Simulation summary

According to PBEsol + Landauer transport, Ru at the Σ7 (321)[-111] symmetric tilt grain boundary in fcc Ir (substituting for Ir, 3.62 solute atoms per nm²) (remark: the same calculation in r2SCAN missed its lab check on pure metals' clean boundaries; the solute hardly binds there; the solute's site lies off the boundary plane; may not be converged) has a solute contribution to the specific grain boundary resistance of 0.062 fΩ m², an area-specific resistance of 0.785 fΩ m², an average reflection probability R of 61.3 % and a ballistic Landauer conductance per unit area of 0.7806 ×10¹⁵ S/m².

According to r2SCAN + Landauer transport, W at the Σ11 (332)[1-10] symmetric tilt grain boundary in fcc Cu (substituting for Cu, 3.34 solute atoms per nm²) (remark: this method missed its lab check on pure metals' clean boundaries; may not be converged) has a solute contribution to the specific grain boundary resistance of 0.393 fΩ m², an area-specific resistance of 0.576 fΩ m², an average reflection probability R of 39.3 % and a ballistic Landauer conductance per unit area of 0.6819 ×10¹⁵ S/m².

At the r2SCAN + Landauer transport level, B at the Σ5 (310)[001] symmetric tilt grain boundary in bcc W (interstitial, 3.15 solute atoms per nm²) (remark: this method missed its lab check on pure metals' clean boundaries; the solute changed the boundary's structure; may not be converged) shows a solute contribution to the specific grain boundary resistance of 0.33 fΩ m², an area-specific resistance of 1.46 fΩ m², an average reflection probability R of 56.0 % and a ballistic Landauer conductance per unit area of 0.3833 ×10¹⁵ S/m².

According to PBEsol + Landauer transport, Ta-for-Si substitution at the (131) twin boundary of C54-TiSi2 (2.74 solutes/nm², a < b < c setting) (remark: the same calculation in r2SCAN missed its lab check on pure metals' clean boundaries; may not be converged) has a solute contribution to the specific grain boundary resistance of 0.76 fΩ m², an area-specific resistance of 2.68 fΩ m², an average reflection probability R of 62.5 % and a ballistic Landauer conductance per unit area of 0.2333 ×10¹⁵ S/m².

At the PBEsol + Landauer transport level, the silver-containing Σ = 7 (321)[-111] symmetrical tilt boundary in face-centred cubic Rh (occupying Rh lattice sites, 1.23 solutes per nm²) (remark: the same calculation in r2SCAN missed its lab check on pure metals' clean boundaries; may not be converged) shows a solute contribution to the specific grain boundary resistance of 0.008 fΩ m², an area-specific resistance of 0.515 fΩ m², an average reflection probability R of 54.2 % and a ballistic Landauer conductance per unit area of 1.052 ×10¹⁵ S/m².

According to LAK + Landauer transport, Zn at the Σ11 (332)[1-10] symmetric tilt grain boundary in bcc Mo (substituting for Mo, 1.07 solute atoms per nm²) (remark: the same calculation in r2SCAN missed its lab check on pure metals' clean boundaries; may not be converged) has a solute contribution to the specific grain boundary resistance of -0.090 fΩ m², an area-specific resistance of 0.867 fΩ m², an average reflection probability R of 50.1 % and a ballistic Landauer conductance per unit area of 0.5777 ×10¹⁵ S/m².

At the PBEsol + Landauer transport level, a symmetric Σ9 (221)[1-10] tilt boundary with Mn-for-Ru substitution in RuAl (CsCl prototype) (number of solute atoms per unit GB area = 1.25 nm⁻²) (remark: the same calculation in r2SCAN missed its lab check on pure metals' clean boundaries; what a magnetic solute adds depends strongly on the functional; may not be converged) shows a solute contribution to the specific grain boundary resistance of 0.166 fΩ m², an area-specific resistance of 0.985 fΩ m², an average reflection probability R of 57.6 % and a ballistic Landauer conductance per unit area of 0.5845 ×10¹⁵ S/m².